Simulation summary

HSE06 on r2SCAN geometries gives an O atom (bonded to 1 In, 2 Ga and 1 Zn; 3.63 Å from the defect) at interstitial H (charge -1; as a hydroxyl; nearest metals Ga at 2.5 Å, Ga at 2.7 Å, In at 2.8 Å, Ga at 3.2 Å and Zn at 3.2 Å) in InGaZnO₄ in the amorphous phase (remark: such values missed their lab check; a learned potential made the glass; it may ionize in a larger cell; metals trap two of the electrons, and in HSE06 such forms are almost never as stable as charge +1; includes a lasting rearrangement of the glass) a ¹⁷O quadrupole coupling C_Q (eQV_zz/h) of -2.46 MHz.